Computed values

formula & symmetry & system & functional & average volume per atom [A^3/atom] \\
\hline
Hg6S4SeTe & P3m1 & -3% uniaxial strain along [11-20] & Stillinger-Weber (force field) & 26.6 \\